At the MS-B86bl level, the Ga₄N₂PAs (010) surface (space group Cm, #8) (8.8 Å thick layer) shows an electron affinity of 4.32 eV.
At the r2SCAN meta-GGA level, Ga replacing Mg (Ga_Mg) in MgO (Ga doping level: 12.5%) (remark: doubtful) shows a net spin moment of the cell of 0.454 μB and a largest spin moment on one atom of 0.193 μB.
At the DFT-LDA level, a neutral Sn interstitial (Snᵢ) in SnGe₇Si₄ (space group Pm, #6) (24-atom supercell) shows a calculated gap between filled and empty levels of 0.000 eV.
At the DFT (PBEsol) level, BeZnS₂ (space group Pmc2₁, #26) shows a hole mass (harmonic mean over directions) of 0.574 m_e, a shear modulus (Hill average) of 46.33 GPa, a Young's modulus (Hill average) of 118.0 GPa, a Poisson's ratio (Hill average) of 0.274 and a longitudinal speed of sound in a polycrystal of 6.544 km/s.